Relaxed structures from a DFT study of these cases:
- an O vacancy with added H near the interface of orthorhombic Hf0.5Zr0.5O2(100) on amorphous SiO2
- an O vacancy near the interface of orthorhombic Hf0.5Zr0.5O2(100) on amorphous SiO2

They can include metastable forms and reference structures, such as a clean host or a free molecule. Learned potentials proposed many of the starting structures, and made any amorphous part.

A periodic cell (HHf25O173Si37Zr25, charge -1), relaxed in r2SCAN:
261
Lattice="11.3069 0 0 0.0483 11.343 0 0 0 25.8547" pbc="T T T"
O 9.7 8.005 0.022
O 11.204 10.264 0.039
O 6.733 1.074 0.157
O 2.883 6.011 0.166
O 4.949 7.653 0.229
O 9.313 1.887 0.275
O 0.358 6.793 0.316
O 7.271 8.849 0.252
O 4.891 4.139 0.399
O 2.457 10.929 0.376
Zr 9.117 4.138 0.943
Zr 2.419 1.852 0.96
Hf 1.1 4.989 0.971
Hf 3.568 9.323 1.104
Zr 11.325 8.608 1.213
Zr 4.649 5.855 1.317
Zr 6.841 10.703 1.286
Hf 10.473 0.62 1.438
Hf 5.912 2.796 1.362
Hf 8.243 7.418 1.415
O 8.807 10.75 1.736
O 4.258 1.608 1.766
O 10.915 3.692 1.819
O 6.598 6.225 1.885
O 1.893 8.437 1.897
O 7.692 3.339 2.422
O 2.017 3.425 2.423
O 5.334 10.088 2.423
O 0.948 1.1 2.453
O 8.913 5.624 2.569
O 9.928 7.94 2.568
O 6.491 1.038 2.735
O 3.196 5.602 2.67
O 4.205 7.9 2.67
O 11.047 10.25 2.687
O 0.707 6.118 2.933
O 5.286 4.053 3.004
O 7.499 8.689 2.965
O 3.029 10.713 3.008
O 9.792 1.631 3.099
Zr 4.616 0.528 3.629
Zr 0.245 2.867 3.63
Zr 7.088 5.13 3.654
Zr 2.482 7.343 3.678
Zr 9.275 9.722 3.731
Hf 7.953 1.837 4.029
Hf 3.4 4.077 4.012
Hf 10.33 6.311 4.02
Hf 5.659 8.602 4.009
Hf 1.276 10.899 3.983
O 3.436 1.966 4.406
O 10.304 4.256 4.507
O 1.255 8.806 4.487
O 8.108 11.139 4.519
O 5.86 6.508 4.558
O 0.511 1.292 5.022
O 5.087 10.37 5.037
O 7.316 3.579 5.053
O 9.61 8.119 5.054
O 1.651 3.575 5.223
O 2.786 5.826 5.159
O 8.46 5.89 5.212
O 3.969 8.108 5.247
O 6.187 1.348 5.317
O 10.732 10.401 5.267
O 7.027 8.881 5.643
O 4.559 4.141 5.718
O 0.206 6.528 5.714
O 2.474 11.071 5.715
O 9.179 2.037 5.757
Zr 2.325 1.808 6.283
Zr 9.066 4.127 6.31
Zr 4.679 6.207 6.339
Zr 0.107 8.652 6.268
Zr 6.854 10.96 6.297
Hf 10.374 0.652 6.608
Hf 8.183 7.52 6.579
Hf 3.669 9.663 6.609
Hf 5.874 2.971 6.708
Hf 1.382 5.14 6.681
O 1.939 8.547 7.123
O 4.135 1.694 7.16
O 10.926 4.008 7.172
H 6.467 6.691 7.17
O 8.703 10.842 7.156
O 0.84 1.137 7.594
O 9.926 7.971 7.645
O 5.42 10.226 7.647
O 7.722 3.364 7.797
O 3.175 5.617 7.755
O 8.684 5.753 7.798
O 11.065 10.228 7.823
O 1.982 3.386 7.941
O 4.262 7.991 7.882
O 6.549 1.143 7.977
O 0.751 6.268 8.348
O 7.548 8.618 8.328
O 9.791 1.708 8.448
O 3.075 10.81 8.382
O 5.203 3.733 8.552
Zr 6.86 5.168 8.826
Zr 4.748 0.673 8.948
Zr 0.159 2.885 8.95
Zr 2.516 7.431 8.885
Zr 9.243 9.78 8.884
Hf 1.236 10.842 9.146
Hf 10.18 6.431 9.173
Hf 5.71 8.713 9.256
Hf 7.931 1.944 9.371
Hf 3.388 4.026 9.389
O 5.626 6.565 9.602
O 1.223 8.782 9.651
O 10.284 4.37 9.799
O 3.492 1.943 10.015
O 8.297 11.281 9.994
O 0.638 1.222 10.121
O 9.613 8.185 10.227
O 5.176 10.473 10.229
O 2.704 5.844 10.293
O 7.278 3.731 10.44
O 8.432 6.01 10.403
O 10.727 10.403 10.369
O 6.187 1.466 10.641
O 1.582 3.562 10.645
O 3.904 8.219 10.563
O 7.007 8.945 10.939
O 11.299 6.566 11.008
O 9.167 2.231 11.148
O 4.624 4.304 11.098
O 2.256 10.834 11.149
Zr 0.144 8.688 11.439
Zr 2.165 1.554 11.54
Zr 9.024 4.319 11.486
Zr 4.447 6.41 11.453
Hf 9.982 0.431 11.668
Zr 6.739 10.963 11.678
Hf 8.25 7.58 11.817
Hf 1.224 5.298 11.861
Hf 5.905 3.062 12.112
O 6.388 6.415 12.131
O 1.828 8.226 12.305
Hf 3.358 9.504 12.313
O 10.857 4.025 12.518
O 0.244 1.505 12.631
O 8.464 11.121 12.606
O 3.005 5.826 12.861
O 9.898 8.207 12.885
O 3.463 1.009 12.998
O 8.776 5.839 13.005
O 10.985 10.357 12.952
O 6.087 1.282 13.148
O 5.161 10.403 13.095
O 7.448 3.83 13.249
O 4.617 7.764 13.195
O 1.887 3.292 13.281
Si 0.267 2.904 13.415
O 7.3 8.319 13.528
O 4.538 3.431 13.61
Si 6.116 7.273 13.555
Si 4.794 0.52 13.791
O 0.787 5.876 13.794
Si 10.338 9.306 14.016
Si 7.809 5.18 14.149
O 2.705 9.872 14.185
Si 2.267 6.137 14.342
Si 3.156 3.522 14.394
O 6.484 6.053 14.606
O 0.298 8.744 14.838
O 11.042 2.727 14.885
O 9.204 9.629 15.131
O 2.872 4.895 15.197
O 2.525 7.454 15.221
Si 1.872 8.943 15.188
O 4.762 0.68 15.424
O 2.849 2.361 15.494
O 8.686 5.005 15.497
O 0.367 0.314 15.977
Si 11.072 1.79 16.197
Si 4.096 1.839 16.373
O 5.051 3.161 16.549
O 9.517 7.375 16.459
O 9.517 1.593 16.602
Si 9.216 8.968 16.623
Si 9.406 5.787 16.728
O 1.787 9.567 16.707
O 10.803 5.028 17.059
Si 0.551 10.514 17.146
O 0.549 2.647 17.325
O 7.497 3.087 17.326
O 7.79 9.168 17.427
O 10.45 9.71 17.396
Si 6.035 3.59 17.757
O 3.673 1.405 17.886
Si 8.7 2.179 17.86
Si 11.084 3.826 18.125
O 8.631 5.584 18.118
O 6.09 5.166 18.158
O 0.811 0.007 18.504
O 8.081 0.943 18.68
O 9.734 3.106 18.711
Si 7.08 8.929 18.895
Si 7.333 5.82 19.012
O 5.567 2.753 19.059
O 5.466 9.075 19.186
O 0.661 4.345 19.346
O 7.31 7.394 19.299
Si 4.255 1.855 19.35
O 1.288 6.915 19.694
O 7.797 9.964 19.911
Si 8.447 0.071 19.986
Si 0.319 10.962 19.977
O 4.714 0.539 20.142
O 0.561 9.384 20.068
O 10.07 11.257 20.106
O 3.297 2.668 20.395
O 7.47 5.074 20.431
Si 1.166 5.45 20.379
O 3.092 8.747 20.42
Si 1.557 8.251 20.578
Si 4.7 8.807 20.616
O 2.636 5.107 20.92
O 0.995 0.448 21.14
O 5.082 4.372 21.21
O 7.97 0.895 21.265
Si 3.57 3.915 21.435
O 5.203 7.454 21.355
Si 4.692 0.173 21.725
Si 6.583 4.628 21.705
O 0.19 5.543 21.671
O 5.083 9.948 21.706
O 1.077 7.96 22.102
O 7.224 3.268 22.269
O 3.263 0.421 22.37
Si 7.237 1.672 22.441
Si 1.693 0.662 22.569
O 5.741 1.076 22.557
O 6.505 5.781 22.841
Si 0.464 6.641 22.843
Si 5.469 7.032 22.905
O 3.373 3.681 23.03
O 1.396 2.146 23.145
O 4.091 6.687 23.655
O 10.41 6.797 23.69
O 1.231 10.928 23.675
O 8.095 1.403 23.787
O 6.173 8.234 23.754
O 1.629 6.224 23.861
Si 2.505 2.861 24.138
Si 2.835 6.96 24.683
O 3.307 1.738 24.956
O 2.668 8.489 25.172
Si 7.931 1.91 25.291
Si 10.198 6.465 25.283
Si 5.883 8.686 25.266
Si 1.149 11.1 25.268
O 1.87 3.597 25.487
O 10.691 4.817 25.524
O 7.443 3.416 25.633
O 5.212 10.113 25.647
O 0.596 1.228 25.777
O 8.641 5.92 25.812

A periodic cell (HHf25O173Si37Zr25, net moment 1 μB), relaxed in r2SCAN:
261
Lattice="11.3069 0 0 0.0483 11.343 0 0 0 25.8547" pbc="T T T"
O 9.688 8.002 0.011
O 11.19 10.276 0.034
O 6.731 1.072 0.16
O 2.872 6.012 0.174
O 4.943 7.653 0.227
O 9.307 1.889 0.28
O 0.339 6.783 0.323
O 7.263 8.844 0.254
O 4.88 4.126 0.408
O 2.448 10.925 0.373
Zr 9.112 4.129 0.942
Hf 1.089 4.974 0.942
Zr 2.424 1.851 0.951
Hf 3.56 9.31 1.072
Zr 11.307 8.613 1.193
Zr 4.644 5.85 1.306
Zr 6.837 10.698 1.277
Hf 10.47 0.621 1.435
Hf 5.913 2.785 1.362
Hf 8.237 7.412 1.41
O 8.804 10.746 1.738
O 4.256 1.599 1.771
O 10.914 3.693 1.822
O 6.59 6.221 1.886
O 1.875 8.443 1.888
O 7.693 3.333 2.43
O 2.027 3.427 2.428
O 5.329 10.089 2.415
O 0.944 1.102 2.459
O 8.903 5.621 2.581
O 9.924 7.937 2.562
O 6.49 1.033 2.742
O 3.219 5.598 2.686
O 4.186 7.912 2.662
O 11.047 10.247 2.683
O 0.712 6.122 2.941
O 5.294 4.034 3.011
O 7.495 8.687 2.968
O 3.02 10.721 3.019
O 9.791 1.628 3.106
Zr 4.606 0.519 3.621
Zr 0.261 2.866 3.62
Zr 2.45 7.344 3.638
Zr 7.074 5.122 3.652
Zr 9.276 9.72 3.719
Hf 7.954 1.83 4.024
Hf 3.425 4.079 4.023
Hf 10.325 6.307 4.013
Hf 5.656 8.599 3.985
Hf 1.267 10.898 3.981
O 3.469 1.982 4.435
O 10.315 4.25 4.511
O 5.85 6.517 4.547
O 1.25 8.806 4.492
O 8.105 11.127 4.522
O 0.512 1.296 5.03
O 5.079 10.354 5.035
O 7.3 3.574 5.07
O 9.597 8.111 5.052
O 1.669 3.575 5.23
O 2.777 5.834 5.157
O 8.455 5.861 5.232
O 3.949 8.104 5.246
O 6.184 1.32 5.328
O 10.726 10.398 5.268
O 4.642 4.212 5.723
O 0.196 6.527 5.718
O 7.004 8.857 5.654
O 2.474 11.08 5.717
O 9.173 2.031 5.761
Zr 2.314 1.809 6.288
Zr 9.095 4.103 6.304
Zr 4.588 6.308 6.296
Zr 0.103 8.648 6.268
Zr 6.859 10.923 6.293
Hf 10.373 0.643 6.61
Hf 8.183 7.499 6.571
Hf 3.663 9.679 6.61
Hf 5.866 2.903 6.683
Hf 1.372 5.142 6.679
H 6.479 6.492 7.114
O 1.942 8.551 7.126
O 4.14 1.714 7.173
O 10.934 4.005 7.177
O 8.696 10.836 7.164
O 0.833 1.136 7.603
O 9.921 7.962 7.643
O 3.157 5.639 7.737
O 5.415 10.23 7.658
O 7.662 3.405 7.755
O 8.684 5.741 7.819
O 11.053 10.226 7.827
O 1.986 3.39 7.941
O 4.284 7.974 7.856
O 6.539 1.152 7.981
O 7.532 8.58 8.312
O 9.776 1.736 8.435
O 0.749 6.27 8.353
O 3.071 10.81 8.381
O 5.219 3.858 8.474
Zr 6.912 5.177 8.923
Zr 2.514 7.437 8.888
Zr 9.232 9.761 8.891
Zr 4.747 0.656 8.967
Zr 0.17 2.886 8.961
Hf 10.189 6.425 9.176
Hf 1.227 10.837 9.152
Hf 5.71 8.716 9.269
Hf 7.936 1.933 9.364
Hf 3.403 4.04 9.372
O 5.663 6.586 9.609
O 1.214 8.779 9.648
O 10.282 4.362 9.804
O 3.509 1.962 10.001
O 8.286 11.281 9.974
O 0.627 1.219 10.126
O 9.61 8.168 10.226
O 2.712 5.839 10.283
O 5.164 10.469 10.251
O 7.292 3.719 10.432
O 8.418 5.993 10.409
O 10.717 10.393 10.37
O 3.905 8.212 10.538
O 6.188 1.465 10.642
O 1.588 3.559 10.639
O 7.024 8.952 10.926
O 11.296 6.553 11.014
O 4.652 4.309 11.069
O 2.259 10.84 11.137
O 9.164 2.221 11.155
Zr 0.144 8.677 11.447
Zr 2.175 1.558 11.536
Zr 9.042 4.302 11.507
Zr 4.446 6.412 11.453
Hf 10.003 0.427 11.678
Zr 6.745 10.966 11.687
Hf 8.249 7.578 11.828
Hf 1.231 5.291 11.865
Hf 5.903 3.056 12.129
O 6.387 6.415 12.131
O 1.842 8.222 12.284
Hf 3.363 9.512 12.313
O 10.866 4.013 12.523
O 0.264 1.498 12.633
O 8.474 11.116 12.598
O 3.015 5.82 12.856
O 9.897 8.205 12.885
O 3.478 1.004 12.982
O 8.778 5.834 13.005
O 10.992 10.348 12.953
O 5.172 10.399 13.099
O 6.095 1.278 13.155
O 7.449 3.832 13.243
O 4.616 7.771 13.18
O 1.894 3.291 13.28
Si 0.279 2.893 13.427
O 7.295 8.324 13.519
O 4.536 3.432 13.598
Si 6.112 7.274 13.556
Si 4.8 0.514 13.798
O 0.799 5.874 13.789
Si 10.343 9.298 14.024
Si 7.809 5.18 14.155
O 2.703 9.873 14.171
Si 2.279 6.135 14.342
Si 3.161 3.518 14.4
O 6.482 6.056 14.603
O 0.31 8.726 14.825
O 11.042 2.711 14.888
O 9.211 9.62 15.135
O 2.882 4.893 15.196
O 2.545 7.456 15.207
Si 1.88 8.94 15.184
O 4.76 0.673 15.424
O 2.853 2.352 15.488
O 8.684 5 15.498
O 0.367 0.301 15.977
Si 11.068 1.775 16.205
Si 4.096 1.833 16.38
O 5.048 3.157 16.545
O 9.522 7.365 16.452
O 9.513 1.578 16.603
Si 9.221 8.956 16.63
Si 9.409 5.779 16.733
O 1.797 9.561 16.699
O 10.803 5.013 17.054
Si 0.559 10.503 17.148
O 0.547 2.633 17.328
O 7.494 3.08 17.316
O 7.796 9.157 17.431
O 10.461 9.693 17.396
Si 6.035 3.585 17.755
O 3.67 1.397 17.887
Si 8.693 2.171 17.859
Si 11.081 3.814 18.126
O 8.634 5.58 18.121
O 6.093 5.161 18.154
O 0.875 11.333 18.505
O 8.066 0.94 18.681
O 9.729 3.097 18.708
Si 7.081 8.921 18.899
Si 7.334 5.814 19.013
O 5.564 2.747 19.054
O 5.467 9.068 19.186
O 0.658 4.336 19.344
O 7.31 7.386 19.305
Si 4.255 1.848 19.352
O 1.278 6.909 19.694
O 7.798 9.958 19.912
Si 8.445 0.067 19.982
Si 0.318 10.955 19.976
O 4.716 0.534 20.145
O 0.55 9.377 20.084
O 10.071 11.262 20.085
O 3.295 2.661 20.394
O 7.472 5.064 20.431
Si 1.16 5.442 20.376
O 3.086 8.741 20.413
Si 1.552 8.242 20.579
Si 4.694 8.798 20.611
O 2.63 5.102 20.922
O 0.992 0.447 21.136
O 5.08 4.371 21.2
O 7.977 0.885 21.269
Si 3.569 3.911 21.427
O 5.191 7.443 21.352
Si 4.692 0.162 21.726
Si 6.581 4.619 21.701
O 0.184 5.53 21.671
O 5.075 9.936 21.706
O 1.087 7.944 22.107
O 7.215 3.258 22.271
O 3.263 0.416 22.374
Si 7.236 1.662 22.438
Si 1.692 0.658 22.561
O 5.744 1.057 22.563
O 6.497 5.77 22.842
Si 0.459 6.628 22.839
Si 5.463 7.021 22.898
O 3.38 3.677 23.026
O 1.398 2.139 23.145
O 4.087 6.679 23.659
O 10.404 6.789 23.687
O 1.226 10.928 23.672
O 8.095 1.399 23.789
O 6.171 8.22 23.75
O 1.614 6.207 23.872
Si 2.51 2.857 24.127
Si 2.826 6.948 24.676
O 3.311 1.739 24.959
O 2.656 8.479 25.169
Si 7.927 1.908 25.287
Si 10.188 6.457 25.275
Si 5.88 8.68 25.256
Si 1.141 11.106 25.261
O 1.87 3.593 25.478
O 10.68 4.805 25.516
O 7.436 3.412 25.641
O 5.209 10.107 25.637
O 0.595 1.234 25.782
O 8.636 5.913 25.82

A periodic cell (HHf25O173Si37Zr25, charge +2, net moment 1 μB), relaxed in r2SCAN:
261
Lattice="11.3069 0 0 0.0483 11.343 0 0 0 25.8547" pbc="T T T"
O 8.639 5.901 0.007
O 9.669 7.998 0.011
O 11.18 10.286 0.035
O 6.732 1.076 0.146
O 2.855 6.02 0.176
O 4.932 7.657 0.211
O 9.303 1.893 0.283
O 0.312 6.77 0.337
O 7.252 8.832 0.266
O 4.864 4.12 0.411
O 2.445 10.925 0.364
Zr 2.437 1.848 0.927
Zr 9.111 4.108 0.938
Hf 1.076 4.954 0.888
Hf 3.551 9.291 1.007
Zr 11.284 8.614 1.174
Zr 6.83 10.699 1.248
Hf 5.916 2.776 1.332
Zr 4.633 5.855 1.278
Hf 10.47 0.618 1.421
Hf 8.229 7.408 1.418
O 8.8 10.739 1.738
O 4.258 1.599 1.777
O 10.916 3.706 1.829
O 6.576 6.213 1.878
O 1.857 8.461 1.883
O 7.687 3.332 2.413
O 2.045 3.433 2.433
O 5.329 10.108 2.405
O 0.944 1.102 2.464
O 4.177 7.933 2.637
O 9.922 7.93 2.569
O 6.492 1.032 2.729
O 3.252 5.608 2.709
O 8.867 5.626 2.66
O 11.046 10.246 2.684
O 5.304 4.02 3.019
O 0.713 6.138 2.964
O 7.492 8.682 2.983
O 9.793 1.631 3.101
O 3.015 10.741 3.053
Zr 4.598 0.528 3.608
Zr 0.3 2.852 3.592
Zr 7.033 5.111 3.634
Zr 2.419 7.361 3.583
Zr 9.278 9.719 3.701
Hf 5.645 8.627 3.941
Hf 7.946 1.816 3.977
Hf 3.443 4.085 4.029
Hf 10.332 6.296 4.026
Hf 1.26 10.897 3.983
O 3.495 2.006 4.468
O 10.348 4.23 4.51
O 5.87 6.563 4.545
O 1.241 8.802 4.514
O 8.094 11.114 4.516
O 0.51 1.298 5.047
O 5.08 10.366 5.043
O 7.317 3.563 5.055
O 9.576 8.104 5.062
O 2.769 5.848 5.159
O 3.919 8.134 5.222
O 6.184 1.331 5.327
O 1.69 3.581 5.253
O 10.728 10.375 5.28
O 8.503 5.804 5.436
O 9.165 1.966 5.748
O 4.728 4.304 5.731
O 0.214 6.533 5.729
O 6.968 8.865 5.672
O 2.472 11.098 5.733
Zr 4.474 6.419 6.245
Zr 2.319 1.812 6.299
Zr 9.186 3.953 6.257
Zr 0.118 8.616 6.281
Zr 6.871 10.946 6.282
H 6.875 5.543 6.43
Hf 10.395 0.591 6.62
Hf 8.171 7.563 6.554
Hf 3.679 9.733 6.623
Hf 5.875 2.9 6.673
Hf 1.384 5.155 6.693
O 6.516 6.148 7.102
O 1.969 8.573 7.141
O 4.162 1.746 7.186
O 10.944 4.076 7.225
O 8.697 10.802 7.175
O 0.833 1.125 7.622
O 7.673 3.619 7.743
O 3.179 5.671 7.728
O 9.901 7.829 7.658
O 5.442 10.29 7.685
O 4.346 7.995 7.809
O 11.034 10.185 7.851
O 6.587 1.243 7.975
O 1.996 3.403 7.959
O 7.523 8.557 8.306
O 9.773 1.803 8.389
O 0.803 6.292 8.376
O 3.09 10.833 8.398
O 5.239 3.912 8.458
Zr 2.552 7.471 8.905
Zr 9.205 9.75 8.936
Zr 4.79 0.693 8.992
Zr 0.199 2.889 8.989
Zr 6.865 5.174 9.112
Hf 1.236 10.831 9.165
Hf 10.287 6.436 9.256
Hf 5.717 8.767 9.299
Hf 7.982 1.948 9.385
Hf 3.422 4.058 9.392
O 5.678 6.662 9.637
O 1.219 8.774 9.658
O 10.306 4.383 9.812
O 8.3 11.311 9.945
O 3.547 1.993 10.02
O 0.64 1.226 10.136
O 9.65 8.168 10.25
O 2.742 5.857 10.294
O 5.17 10.508 10.285
O 8.437 5.988 10.386
O 10.725 10.402 10.39
O 7.337 3.694 10.489
O 3.919 8.252 10.516
O 6.217 1.48 10.652
O 1.619 3.569 10.653
O 7.088 8.997 10.893
O 4.734 4.362 11.042
O 9.236 2.228 11.147
O 11.332 6.558 11.051
O 2.242 10.843 11.143
Zr 9.088 4.301 11.544
Zr 4.451 6.46 11.476
Zr 0.184 8.704 11.49
Zr 2.202 1.556 11.555
Hf 10.064 0.437 11.715
Zr 6.768 10.989 11.717
Hf 8.275 7.598 11.844
Hf 1.278 5.291 11.91
O 6.407 6.452 12.126
Hf 5.924 3.065 12.17
O 1.895 8.228 12.28
Hf 3.382 9.563 12.361
O 10.902 4.016 12.541
O 8.506 11.147 12.59
O 0.315 1.505 12.651
O 3.059 5.824 12.884
O 9.925 8.213 12.894
O 3.507 0.95 12.974
O 8.795 5.846 13
O 11.021 10.348 12.982
O 5.225 10.396 13.129
O 6.115 1.287 13.173
O 4.64 7.806 13.18
O 1.924 3.304 13.295
O 7.473 3.849 13.255
Si 0.312 2.897 13.458
O 7.318 8.361 13.498
O 4.536 3.427 13.586
Si 6.137 7.307 13.559
Si 4.832 0.507 13.829
O 0.842 5.878 13.814
Si 10.37 9.292 14.058
Si 7.834 5.199 14.175
O 2.715 9.883 14.197
Si 3.182 3.516 14.433
Si 2.319 6.139 14.38
O 6.509 6.088 14.598
O 0.345 8.702 14.824
O 11.053 2.705 14.901
O 9.228 9.609 15.149
O 2.919 4.893 15.224
O 2.593 7.467 15.225
Si 1.902 8.94 15.22
O 4.778 0.668 15.443
O 2.869 2.331 15.487
O 8.708 5.009 15.503
O 0.374 0.287 15.98
Si 11.072 1.76 16.221
Si 4.104 1.822 16.406
O 9.54 7.361 16.461
O 9.515 1.567 16.594
O 5.046 3.153 16.551
Si 9.226 8.948 16.654
O 1.806 9.559 16.724
Si 9.43 5.776 16.757
O 10.819 5.002 17.063
Si 0.563 10.502 17.168
O 0.557 2.62 17.334
O 7.495 3.065 17.307
O 7.797 9.144 17.435
O 10.47 9.686 17.407
Si 6.042 3.575 17.764
O 3.671 1.381 17.902
Si 8.693 2.155 17.854
Si 11.085 3.797 18.137
O 8.643 5.571 18.133
O 6.104 5.149 18.161
O 0.87 11.339 18.516
O 8.072 0.917 18.667
O 9.728 3.081 18.703
Si 7.08 8.91 18.907
Si 7.341 5.804 19.025
O 5.57 2.73 19.057
O 5.464 9.059 19.186
O 7.311 7.376 19.311
Si 4.26 1.836 19.367
O 0.66 4.313 19.357
O 1.26 6.896 19.697
O 7.8 9.946 19.917
Si 8.444 0.056 19.978
Si 0.313 10.948 19.984
O 0.548 9.371 20.087
O 10.069 11.258 20.105
O 4.72 0.525 20.163
O 3.295 2.656 20.398
O 7.482 5.053 20.442
Si 1.15 5.431 20.381
O 3.08 8.723 20.412
Si 1.546 8.23 20.577
Si 4.687 8.783 20.605
O 2.618 5.101 20.939
O 1.005 0.441 21.133
O 5.079 4.377 21.184
O 7.962 0.889 21.251
O 5.185 7.424 21.345
Si 3.573 3.913 21.417
Si 4.697 0.14 21.74
Si 6.578 4.608 21.7
O 0.167 5.517 21.674
O 5.066 9.912 21.713
O 1.086 7.931 22.113
O 7.192 3.244 22.286
O 3.271 0.403 22.398
Si 7.231 1.648 22.43
Si 1.7 0.646 22.554
O 5.752 1.022 22.59
Si 0.441 6.619 22.831
O 6.485 5.751 22.852
Si 5.459 7.005 22.884
O 3.4 3.676 23.023
O 1.409 2.126 23.152
O 4.077 6.68 23.657
O 10.389 6.786 23.691
O 6.179 8.201 23.741
O 1.218 10.921 23.67
O 8.112 1.389 23.777
O 1.586 6.19 23.886
Si 2.529 2.85 24.105
Si 2.81 6.936 24.654
O 3.332 1.747 24.966
O 2.634 8.468 25.162
Si 5.886 8.671 25.234
Si 1.134 11.109 25.249
Si 7.933 1.908 25.263
Si 10.175 6.449 25.27
O 1.875 3.586 25.463
O 10.668 4.788 25.498
O 7.437 3.41 25.631
O 5.213 10.101 25.619
O 0.596 1.236 25.788
